Simulation summary

We ran r2SCAN on O₃SrZn₂ (Cmc2₁, No. 36) (temperature: 300, grain: 20) and found that its lattice thermal conductivity along c at 300 K by the Boltzmann equation in r2SCAN is 5.32 W/(m K).
We ran r2SCAN on Pd3Zn (I4/mmm) and found that its ratio of the second-greatest to the greatest of the three principal plasma energies is 1, its share of sunlight that a flat surface absorbs is 37 %, its transmittance of daylight through a film 10 nm thick is 21 %, its plasmonic quality −ε1/ε2 at 532 nm is 0.392, its reflectance at 532 nm is 61 % and its contrast of the reflectance between polarisations at 532 nm is 4 points.
We ran r2SCAN on a (0001)-oriented Cu₂P₂Y surface (P3̄m1, No. 164) and found that its surface energy is 0.74 J/m².
We ran r2SCAN on the (10-10) surface of Ti2AlC MAX phase (P63/mmc) and found that its surface energy is 2.08 J/m².
When Al₄Au₃GeLa₂ (P4mm, No. 99) is calculated with r2SCAN, the computed band gap is 0.00 eV.
When HfMoO₄ (Cmmm, No. 65) is calculated with HSE06, the computed band gap is 1.11 eV.
When a (111)-oriented AgAsCu₂Te₄ surface (I4̄2m, No. 121) is calculated with r2SCAN, the surface energy is 0.31 J/m².
When Hf₄N₅Na (Immm, No. 71) is calculated with PBEsol, the phonon-limited resistivity at 300 K along the best direction is 25.63 μΩ cm, the ratio of the highest to the lowest resistivity by direction is 5.27, the phonon-limited resistivity at 77 K by Ziman's formula is 4.17 μΩ cm, the rise of the phonon-limited resistivity with temperature at 300 K is 0.430 % per K, the Drude lifetime of the electrons at 300 K is 6.6 fs and the plasma energy in PBEsol is 4.53 eV.
When O₄SnV (I4₁md, No. 109) is calculated with r2SCAN+U, with HSE06's ε∞, the static dielectric constant is 143.3.
We ran HSE06, on the structure from r2SCAN+U on CaCuO₃Sr (Imm2, No. 44) and found that its electronic permittivity is 4.19.
When InN₂Zr₃ (P6₃/mmc, No. 194) is calculated with PBEsol, the bulk modulus is 170 GPa.
We ran r2SCAN+rVV10 on La₂O₂Te (I4/mmm, No. 139) and found that its bulk modulus is 75 GPa.
We ran Meep, on r2SCAN+rVV10 on BaCu4S4 (I4/m) and found that its wire-grid extinction ratio at 365 nm is 5.1 dB and its wire-grid transmittance at 365 nm is 87 %.
We ran r2SCAN+U on K3V3O8 (P-3m1) and found that its magnetic moment is 0.00 μB per atom.
We ran HSE06, with r2SCAN's spin-orbit correction on SrSCl (Immm) (wavelength: 355, thickness: 2000, diameter: 50, bias: 3, gap: HSE06, bands: semilocal, electron mobility: 2.5, hole mobility: 2.5, permittivity: 9) (remark: with an input set by hand) and found that its computed band gap in the photodiode is 3.11 eV.
We ran r2SCAN on Cd₂Hg₂Te₅Zn (C2, No. 5) (carriers: holes, per-atom: 0.1) and found that its superconducting temperature with 0.1 holes per atom in r2SCAN is 0.0 K, its superconducting temperature by anisotropic theory with 0.1 holes per atom in r2SCAN is 0.0 K, its electron-phonon coupling λ with 0.1 holes per atom in r2SCAN is 0.25 and its logarithmic mean energy of the phonons that couple with 0.1 holes per atom in r2SCAN is 5.8 meV.
When a (130)-oriented C₃HfZr₂ surface (Immm, No. 71) is calculated with r2SCAN, the work function is 4.08 eV.
When Li₆O₆Te (R3̄, No. 148) is calculated with Boltzmann equation in r2SCAN, the share of the lattice thermal conductivity that is tunnelling between modes at 300 K by the Boltzmann equation in r2SCAN is 17.42 %, the ratio of the best direction's lattice thermal conductivity to the worst's at 300 K by the Boltzmann equation in r2SCAN is 1.20, the lattice thermal conductivity in its worst direction at 300 K by the Boltzmann equation in r2SCAN is 3.54 W/(m K), the mean width of the phonons, as a share of their frequency, at 300 K by the Boltzmann equation in r2SCAN is 6.20 % and the mean lattice thermal conductivity in r2SCAN at 300 K is 4.01 W/(m K).
When F₅Rb₂V (P4/mmm, No. 123) is calculated with HSE06, the birefringence at 193 nm on HSE06's bands is 0.144 and the refractive index at 193 nm on HSE06's bands is 1.52.
We ran r2SCAN+rVV10 on AuBr₂ (C2/m, No. 12) (remark: with spin-orbit coupling) and found that its energy above competing phases is 54 meV/atom.
When Cu₁₆Mg₆Si₇ (Fm3̄m, No. 225) is calculated with r2SCAN, the formation energy is -0.19 eV per atom.
We ran r2SCANh on Li2ZnGeO4 (Pc) and found that its computed band gap is 4.83 eV.
When La₇Rh₅ (C2/m, No. 12) is calculated with r2SCAN with the coupling to phonons, the Sommerfeld coefficient γ in r2SCAN, with any correction for spin-orbit coupling is 26.52 mJ/(mol K²).
We ran r2SCAN+U on O₆TaV₂ (P1, No. 1) and found that its bulk modulus is 157 GPa.